GeSiO4 in I-4, Ga-for-Ge substitution, 1 in every 5 substituted by GGA-PBEsol -> net μ_spin per cell 1 Bohr magnetons, largest single-site spin moment (m_max) 0.105 Bohr magnetons
CaMgCl4 in C2/m, Se-for-Cl substitution (next to 1 Ca and 2 Mg), 1 in every 24 substituted by r²SCAN+rVV10 -> net μ_spin per cell 1 Bohr magnetons, largest single-site spin moment (m_max) 0.523 Bohr magnetons
KCrAs2S7 in C2, Br-for-S substitution (site 1 of 4), 1 in every 21 substituted by r²SCAN+rVV10 -> net μ_spin per cell 8 Bohr magnetons, largest single-site spin moment (m_max) 2.852 Bohr magnetons
GeSi2N4 in Pm, In-for-Si substitution (site 3 of 4), 1 in every 8 substituted by GGA-PBEsol (remark: doubtful) -> net μ_spin per cell 0.002 Bohr magnetons, largest single-site spin moment (m_max) 0.001 Bohr magnetons